With harmonic transition-state theory on optB88-vdW//rev-vdW-DF2, we obtain for the reaction CHC(CH)NCH* → CHCCH* + HCN* on Si-terminated CoSi2(111) (remark: the same calculation in rev-vdW-DF2 missed its lab check on barriers) a log10 of the forward rate constant in s⁻¹ (200 °C) of 3.8, a log10 of the forward rate constant in s⁻¹ (300 °C) of 5.4, a log10 of the forward rate constant in s⁻¹ (400 °C) of 6.6 and a log10 of the backward rate constant in s⁻¹ (300 °C, per site at unit coverages) of 6.0. With DFT (r2SCAN), we obtain for a Zn atom (bonded to 6 O at 2.05 to 2.40 Å) in amorphous mixed oxide of indium, gallium and zinc in the atomic proportions 4:1:1 (pristine, quenched model 2) (remark: such values missed their lab check; a learned potential made the glass) a quadrupole coupling C_Q of ⁶⁷Zn of 13.9 MHz and a field-gradient asymmetry η of 0.34. With ωB97M(2)//PBE0-D3(BJ), we obtain for the gas-phase reaction Zr(NMe2)2(OiPr)2 → Zr(NMe2)2(OiPr) + OiPr (remark: not checked against measurements) a bond dissociation enthalpy at 298 K of 489.2 kJ/mol. Calculations on the point defect Cr_C in beta-carborundum (chemical potentials referenced to the elemental phases) with rev-vdW-DF2 with HSE06 band edges (remark: not checked against measurements) yield a formation energy with Fermi level in mid gap of 5.51 eV and a most stable charge with Fermi level in mid gap of 1 e. With RPBE//r2SCAN+rVV10, we obtain for a neutral P atom on N's site in bare GaN(0001)-2×2 surface with Ga adatoms (1.05 nm² surface cell) (remark: r2SCAN+rVV10 missed its lab check; includes a rearrangement of the surface) a segregation energy from the sixth atomic layer to the fourth atomic layer (negative if favourable) of -0.42 eV. Calculations on a single Mn_Mo defect on a site 2.3 Å under the stepped (321) surface of Mo with rev-vdW-DF2 (remark: this method missed its lab check on pure metals; reference state: its moment differs between functionals, so its structure may too) yield a segregation energy (from the like site 4.0 Å deep, negative if this site is favored) of -0.03 eV. Calculations on the gas-phase reaction SiH₄ + HCl → SiH₃Cl + H₂ with PBE0-D3(BJ)//ωB97X-D3(BJ) yield a reaction enthalpy at 298 K of -73.2 kJ/mol. Calculations on the reaction Ti(N(CH3)2)Cl* → Ti(N(CH3)2)* + Cl* on Al-terminated Al3Ti(110) with harmonic transition-state theory on RPBE//rev-vdW-DF2 (remark: the program warned about an electronic state) yield a log10 of the forward rate constant in s⁻¹ (200 °C) of 3.3, a log10 of the forward rate constant in s⁻¹ (300 °C) of 5.0, a log10 of the forward rate constant in s⁻¹ (400 °C) of 6.2 and a log10 of the backward rate constant in s⁻¹ (300 °C, per site at unit coverages) of 13.1. Calculations on the perovskite polymorph of LaScO₃ (pseudomorphic (001) layer, in-plane strain εxx = εyy = -2%, P21/m, pseudocubic axes b ≥ a, one domain, constant-strain conditions at 0 K) with DFT-PBEsol (remark: not checked against measurements) yield a mean static permittivity of 29.6, a static permittivity normal to the film of 34.1, a static permittivity along a of 26.1, a static permittivity along b of 28.6 and a static permittivity along c of 34.1. Calculations on an extra C atom in amorphous Ru50Ta50 (in one cell, at the most stable site, with nearby atoms Ru 2.17, Ta 2.17, Ru 2.18, Ta 2.20, Ta 2.28, Ta 2.31, Ta 2.37 Å away, without zero-point energy) with RPBE on rescaled r2SCAN geometries (remark: not checked against measurements; a learned potential made the glass) yield a solution energy at the most stable site (per atom, from diamond) of -0.94 eV. Calculations on an isolated pair of neutral Ru and Ag atoms (lowest electronic state found, the interaction energy over the bare nuclei's repulsion) with scalar-relativistic r2SCAN (remark: not checked against measurements) yield a screening function (2.4 Å apart) of -0.000119. With ωB97M-V//ωB97X-D3(BJ), we obtain for the gas-phase dissociation InCl2(OtBu)⁻ → InCl(OtBu) + Cl⁻ (remark: not checked against measurements) a dissociation energy at 0 K of 2.25 eV. With LC-ωPBE-D3(BJ)/SMD//B3LYP-D4, we obtain for the aqueous cleavage of the Al-O bond of [Al(OH)3-OSi(OH)3]⁻ (a cluster model of a silicate of Al) by F⁻ (3 added explicit waters, c(etchant) = 1 mol/L, via initial addition of the new group to the metal) (remark: this method missed its lab check; continuum solvation is poor at so high a charge; the metal has fewer neighbors than in many solids, so may react far more easily than its film; the metal may hold too few waters; ωB97M-V's barriers on metals are below measured ones; forms with a further bridge, which can be much lower, were left out) a Gibbs energy barrier at 25 °C (largest rise from the reactants or any minimum reached first) of 58.0 kJ/mol and a log10 of the Eyring rate per bond in s⁻¹ (25 °C, 1 mol/L of etchant) of 2.6. Calculations on (N₂)_i in amorphous In–Ga–Zn–O (In:Ga:Zn = 1:1:2) (cavity-adjacent position occupied in the 0 charge state by molecular N₂, both N atoms uncoordinated by metal, εF at the CBM, chemical potential taken from N₂ gas) with DD-PBE0 (remark: a learned potential made the glass; not checked against measurements; without dispersion; one site in one model) yield a formation energy (charge 0) of 0.57 eV. Calculations on the gas-phase reaction SiH3Cl + NH3 → SiH2Cl(NH2) + H2 with ωB97M-V//PBE0-D3(BJ) yield a reaction enthalpy at 298 K of -54.9 kJ/mol, a Gibbs energy of reaction at 298 K and 1 bar of -49 kJ/mol, a Gibbs energy of reaction at 500 K and 1 bar of -47 kJ/mol and a Gibbs energy of reaction at 700 K and 1 bar of -45 kJ/mol. Calculations on a Br atom (bonded to Ti, and to Ru of the surface; one of 4 alike) of intact adsorbed TiBr4 on clean RuAl(110) slab (coverage 1.00 × 10¹⁴ cm⁻²) with PBEsol ΔSCF on r2SCAN+rVV10 geometries (remark: not checked against measurements; partly dissociated, with a bond stretched by over 18%; at best metastable, as a reacted form is lower) yield a core-level Br 3d5/2 binding-energy shift (relative to Br bonded to Ti in gaseous TiBr4, after adding the adsorbate-free surface's work function) of -2.28 eV. With HSE06 on r2SCAN geometries, we obtain for an O atom (bonded to 1 In and 3 Zn; 3.37 Å from the defect) at interstitial H (charge -1; as H on metal; nearest metals Zn at 1.7 Å, Zn at 1.7 Å, Zn at 2.9 Å, In at 2.9 Å and Zn at 3.1 Å) in In-Zn-O in the amorphous phase (In:Zn at. ratio 1:3) (remark: such values missed their lab check; a learned potential made the glass; usually not the lowest form at this charge) a quadrupole coupling C_Q of ¹⁷O of 2.11 MHz. Calculations on a free-standing Hf₀.₅Zr₀.₅O₂ slab (parent phase: monoclinic P21/c, orientation: (1̄11), cation layers: 5) (interleaved Hf and Zr planes, both faces modified with 4 NH-for-O replacement(s) each per 44 Å² cell) with r2SCAN+rVV10 (remark: not checked against measurements; sensitive to the arrangement of H) yield a magnitude of the difference between its faces' vacuum levels of 0.43 eV and a change in ionisation energy from the bare film (from the bulk band edge, mean of both faces) of -2.01 eV. Calculations on Al-doped polar orthorhombic HfO₂ (Pca2₁) with Al on 6.25% of cation sites and charge-compensating vacancies on 1.56% of O sites (coherently strained (001) film, +1% biaxial, disorder represented by one Hf₃₀Al₂O₆₃ quasirandom cell, single ferroelectric domain, 1-axis long, 3-axis parallel to the fluorite-referenced polarization) with DFT-PBEsol (remark: not checked against measurements) yield a piezoelectric constant d33,f of a clamped film (along its normal) of -4.15 pm/V. With DFT (r2SCAN), we obtain for a Ga atom (bonded to 4 O; 3.24 Å from the defect) at interstitial H (charge +1; as a hydroxyl; nearest metals Ga at 2.3 Å, Zn at 2.4 Å, Zn at 2.7 Å, Zn at 2.7 Å and Ga at 3.2 Å) in amorphous mixed oxide of indium, gallium and zinc in the atomic proportions 1:3:2 (remark: not checked against measurements; a learned potential made the glass; without the cell's charged background, about 0.2 eV higher per unit of positive charge; with the core hole its sign may differ) an initial-state Ga 1s binding-energy shift (relative to its element's mean in the defect-free film) of 0.50 eV and an initial-state Ga 1s binding-energy shift (relative to the same atom without the defect) of 0.06 eV. With r2SCAN on r2SCAN+rVV10 geometries, we obtain for a surface Si atom (bonded to 4 N, and to N of the adsorbate; 1.6 Å below the adsorbate-free surface's top heavy atom) beside the adsorbed product of the step N-H* + Hf(NMe2)4 → N-Hf(NMe2)3* + HNMe2 on a-Si₃N₄ surface at coverages of 4.3 nm⁻² for NH₂ and 4.3 nm⁻² for NH (coverage 0.86 × 10¹⁴ cm⁻²) (remark: one small patch, and a learned potential made the glass; the surface is metastable, as it has a lower form; the product may have lower forms) a Bader charge of Si (ground state) of 3.04 e and a Bader charge of Si (with the core hole, counting its charge) of 2.79 e. With DFT-PBEsol, we obtain for Mn substituting for Mo at the (112)[1-10] symmetric tilt grain boundary in C11b MoSi2 (one solute atom per 0.82 nm²) (remark: not checked against measurements) a segregation energy from a substitutional site in bulk MoSi2 (negative if bound) (most stable site) of -0.25 eV. With transition-state theory on PBE0-D3(BJ) with Lindemann falloff, we obtain for the gas-phase reaction SiH3N(CH3)2 → HN(CH3)2 + SiH2 (remark: the same calculation in ωB97M-V missed its lab check on main-group rates; the saddle lies below the separated products) a log10 of the rate constant in s⁻¹ (300 °C, in 100 Pa of N2) of -10.6. With DFT (LDA), we obtain for tetragonal (P42/nmc) ZrO2 with Al on 12.5% of the cation sites, Si on 6.25% of the cation sites and compensating vacancies on 3.12% of the O sites (stress-free, one quasi-random Zr26Al4Si2O62 cell) (remark: the same calculation in r2SCAN+rVV10 missed its lab check) a mean static permittivity (at fixed strain) of 32.7, a lowest principal static permittivity (at fixed strain) of 20.8, a middle principal static permittivity (at fixed strain) of 31.7 and a highest principal static permittivity (at fixed strain) of 45.6.